Within DFT (r2SCAN), HgMg₂Se₅Zn₂ [I4̄m2] is found to have a lattice thermal conductivity in its best direction at 300 K by the Boltzmann equation in r2SCAN of 2.91 W/(m K).
Within DFT (r2SCAN), Ga₂HgSe₃ [Pmma] (temperature: 300, grain: 20) is found to have a lattice thermal conductivity in its best direction at 300 K by the Boltzmann equation in r2SCAN of 1.30 W/(m K), a mean lattice thermal conductivity with one isotope of each element at 300 K by the Boltzmann equation in r2SCAN of 0.86 W/(m K), a share of the heat-carrying phonons' scattering that is by four-phonon collisions at 300 K by the Boltzmann equation in r2SCAN of 24.0 %, a free path beyond which half of the heat is carried at 300 K by the Boltzmann equation in r2SCAN of 4.9 nm, a lattice thermal conductivity along a at 300 K by the Boltzmann equation in r2SCAN of 0.77 W/(m K) and a lattice thermal conductivity along b at 300 K by the Boltzmann equation in r2SCAN of 1.30 W/(m K).
Within r²SCAN+rVV10, BiLuTe₃ [R3m] is found to have a lattice thermal conductivity in its best direction at 300 K by the Boltzmann equation in r2SCAN of 2.86 W/(m K).
Within DFT (r2SCAN), chalcopyrite GaLiTe₂ is found to have a lattice thermal conductivity in its best direction at 300 K by the Boltzmann equation in r2SCAN of 8.14 W/(m K).
Within DFT (r2SCAN), As₄BeCdGe₂ [I4̄] is found to have a lattice thermal conductivity in its best direction at 300 K by the Boltzmann equation in r2SCAN of 15.18 W/(m K).
Within DFT (r2SCAN), InO₃Y [P6₃cm] is found to have a lattice thermal conductivity in its best direction at 300 K by the Boltzmann equation in r2SCAN of 13.32 W/(m K) and a rise in the lattice thermal conductivity in r2SCAN at 300 K with one isotope of each element of 0.89 %.
Cd₃STe₂ [P3m1] was studied in DFT (r2SCAN), where its lattice thermal conductivity in its best direction at 300 K by the Boltzmann equation in r2SCAN equals 3.65 W/(m K).
Within r²SCAN+rVV10, AgIn₃P₂Te₂ [P4̄m2] is found to have a lattice thermal conductivity in its best direction at 300 K by the Boltzmann equation in r2SCAN of 2.46 W/(m K).
O₅Ra₂Y₂ [Pbam] was studied in DFT (r2SCAN), where its lattice thermal conductivity in its best direction at 300 K by the Boltzmann equation in r2SCAN equals 2.40 W/(m K).
CaZn7O8 [P3m1] was studied in DFT (r2SCAN), where its lattice thermal conductivity in its best direction at 300 K by the Boltzmann equation in r2SCAN equals 13.64 W/(m K).
BaCu2SnSe4 [Ama2] was studied in r²SCAN+rVV10, where its lattice thermal conductivity in its best direction at 300 K by the Boltzmann equation in r2SCAN equals 1.55 W/(m K).
LaO₃Y [P3m1] (temperature: 300) was studied in DFT (r2SCAN), where its lattice thermal conductivity in its best direction at 300 K by the Boltzmann equation in r2SCAN equals 4.58 W/(m K), its mean lattice thermal conductivity with one isotope of each element at 300 K by the Boltzmann equation in r2SCAN equals 4.29 W/(m K), its share of the heat-carrying phonons' scattering that is by four-phonon collisions at 300 K by the Boltzmann equation in r2SCAN equals 14.3 %, its free path beyond which half of the heat is carried at 300 K by the Boltzmann equation in r2SCAN equals 19.3 nm, its lattice thermal conductivity along a at 300 K by the Boltzmann equation in r2SCAN equals 4.15 W/(m K) and its lattice thermal conductivity along b at 300 K by the Boltzmann equation in r2SCAN equals 4.15 W/(m K).
Within DFT (r2SCAN), zinc-blende MgSe is found to have a lattice thermal conductivity in its best direction at 300 K by the Boltzmann equation in r2SCAN of 26.86 W/(m K).
Within DFT (r2SCAN), HfZrO4 [P21/c] is found to have a lattice thermal conductivity in its best direction at 300 K by the Boltzmann equation in r2SCAN of 17.11 W/(m K).
CrLa₂O₆ [C2/c] was studied in DFT (r2SCAN), where its lattice thermal conductivity in its best direction at 300 K by the Boltzmann equation in r2SCAN equals 2.64 W/(m K).
Within r²SCAN+rVV10, Bi₄S₃Te₃ [Cm] (temperature: 300) is found to have a lattice thermal conductivity in its best direction at 300 K by the Boltzmann equation in r2SCAN of 2.11 W/(m K), a mean lattice thermal conductivity with one isotope of each element at 300 K by the Boltzmann equation in r2SCAN of 1.45 W/(m K), a share of the heat-carrying phonons' scattering that is by four-phonon collisions at 300 K by the Boltzmann equation in r2SCAN of 9.0 %, a free path beyond which half of the heat is carried at 300 K by the Boltzmann equation in r2SCAN of 44.9 nm, a lattice thermal conductivity along a at 300 K by the Boltzmann equation in r2SCAN of 0.43 W/(m K) and a lattice thermal conductivity along b at 300 K by the Boltzmann equation in r2SCAN of 2.11 W/(m K).
Within DFT (r2SCAN), Lu₂O₄Sr [Cmcm] is found to have a lattice thermal conductivity in its best direction at 300 K by the Boltzmann equation in r2SCAN of 12.42 W/(m K).
AgGaS₅Zn₃ [P1] was studied in DFT (r2SCAN), where its lattice thermal conductivity in its best direction at 300 K by the Boltzmann equation in r2SCAN equals 5.37 W/(m K).
Within r²SCAN+rVV10, Lu₂S₂Se [Immm] is found to have a lattice thermal conductivity in its best direction at 300 K by the Boltzmann equation in r2SCAN of 8.66 W/(m K).
Within DFT (r2SCAN), Cs₂S₄Zn₃ [Ibam] is found to have a lattice thermal conductivity in its best direction at 300 K by the Boltzmann equation in r2SCAN of 1.92 W/(m K).
cinnabar (HgS) [P3221] was studied in r²SCAN+rVV10, where its lattice thermal conductivity in its best direction at 300 K by the Boltzmann equation in r2SCAN equals 1.58 W/(m K).
Within DFT (r2SCAN), Ag₂Ga₂S₃Se [C2] is found to have a lattice thermal conductivity in its best direction at 300 K by the Boltzmann equation in r2SCAN of 0.87 W/(m K).
Within r²SCAN+rVV10, Ca2In2S5 [P-3m1] is found to have a lattice thermal conductivity in its best direction at 300 K by the Boltzmann equation in r2SCAN of 10.59 W/(m K).
Within DFT (r2SCAN), ScIn3S6 [R3] is found to have a lattice thermal conductivity in its best direction at 300 K by the Boltzmann equation in r2SCAN of 3.10 W/(m K).